Simulation summary

crystal	space group	system	theory	result
BeMgZn2Te4	P-42m	-	r2SCAN+D3(BJ)-ATM	E_f -0.6 eV per atom
Pd2PtAl	P4/mmm	-	HSE06	E_f -0.7 eV per atom
CrNi2Ag	P4/mmm	under an applied pressure of 5 GPa	r2SCAN	V/N 12 A^3/atom
Ru2CoAl4	R-3m	under uniaxial strain of +1% in the [11-20] direction	r2SCAN+SOC	average DOS within approximately ±0.2 eV of the Fermi level 0.491 states/eV per atom